DFT results

amorphous indium gallium zinc oxide with an atomic ratio of In:Ga:Zn = 5:1:6, O atom (neighbours Ga at 2.00 Å (which has 5 O), Zn at 2.01 Å (4 O), In at 2.06 Å (4 O), Zn at 2.06 Å (4 O); 1.72 Å from the defect) at an O vacancy (charge +2; the missing O was bonded to 2 In and 2 Zn; nearest metals Zn at 2.2 Å, In at 2.2 Å, Zn at 2.6 Å, In at 2.6 Å and Ga at 3.3 Å), broadening of 1 eV, energy axis shifted so the ZnO peak matches experiment
functional: r²SCAN with half a core hole
remark: such values missed their lab check; a learned potential made the glass
O K-edge absorption threshold (taken at a cross-section of 0.25 Mb): 531.72 eV
spectral centroid E_c of the oxygen K-edge absorption in the range 528 to 548 eV: 538.57 eV
energy position of peak 1 of 2 in the O K-edge X-ray absorption near-edge structure: 535.9 eV
position of the 2nd of 2 oxygen K-edge absorption peaks: 541.4 eV

a-Al₂O₃ functionalized with OH at 7.2 groups/nm², C atom (bonded to N and 3 C; C-N 1.44 Å, C-C 1.53 to 1.54 Å) of intact adsorbed Mo(NtBu)2(NMe2)2, adsorption density 0.45 nm⁻²
functional: r²SCAN on r²SCAN+rVV10 geometries
remark: one small patch, and a learned potential made the glass; the surface is metastable, as it has a lower form; at best metastable, as a reacted form is lower; a bond of the surface opens
initial-state Bader charge of C (no core hole): 0.46 e
Bader charge on C in the core-hole state, including the charge of the hole: -0.66 e
change in adsorbate Bader electron population from the ground state to the core-hole state (overestimates electron transfer): 0.08

transfer of one hydrogen atom from CoH(PF₃)₄* to the surface, leaving Co(PF₃)₄*, on CoSi(100) (Co/Si-terminated, 5.1 preadsorbed CH₃/nm²), A = 1.56 nm²
functional: harmonic transition-state theory on rev-vdW-DF2
remark: this method missed its lab check on clean surfaces' barriers; the barrier may be too high, as the path starts above the reactants' lowest state; may be too fast, as any rise to the separated fragments isn't counted
log10 γ (reaction probability per gas-phase collision with the surface, no blocking by the layer, 300 °C): -7.0

monoclinic HfO2 (space group P21/c), As on O's site, on the 4e site with 3 Hf + 1 O neighbours at a mean 2.19 Å
functional: DD-RSH-CAM
remark: an unsure finite-size correction; this method missed its lab check
trap level E_t − E_v (5+/7+): 2.02 eV
trap depth E_c − E_t (5+/7+): 4.82 eV

amorphous GaZnO_x (Ga/Zn = 1/5), Zn atom (bonded to 4 O; 3.98 Å from the defect) at an O vacancy (charge 0; the missing O was bonded to 4 Zn; nearest metals Zn at 1.5 Å, Zn at 1.5 Å, Zn at 1.9 Å, Zn at 2.4 Å and Zn at 3.4 Å)
functional: HSE06 on r²SCAN geometries
remark: such values missed their lab check; a learned potential made the glass
⁶⁷Zn C_Q: -18.5 MHz

Ir (space group Fm3̄m), cleavage fracture on a (111) plane decorated with Pb_Ir substitutional defects, 3.91 Pb atoms/nm² (1 per 4 primitive surface cells), charge-neutral supercell, cleaved between atomic layers 2.22 Å apart
functional: RPBE on rescaled r²SCAN geometries
remark: not checked against measurements
Griffith work of fracture after relaxation (both fracture surfaces together): 2.19 J/m^2

α-cristobalite SiO₂(101) surface with 4.9 single silanol groups per nm², band of the O-H stretch of weakly hydrogen-bonded OH bonded to Si (the higher in wavenumber of 2 such; one mode per cell) at the reacting site after the step O-SiMe3* + BCl3 → O-BCl2* + SiMe3Cl (earlier: SiMe3(NMe2) binds at O-H and loses NMe2 as HNMe2), simulation cell of 1.6 nm²
functional: GGA-PBEsol
remark: the product may have lower forms
average bond length for the stretching mode: 0.975 Å

Si(100)-(2×1), with one NH2 and one H on each dimer, and every NH2 on the same side of the row, intact adsorbed GaEt3, coverage 0.85 per nm²
functional: r²SCAN on r²SCAN+rVV10 geometries
ΔE_vac relative to the adsorbate-free surface: 0.68 eV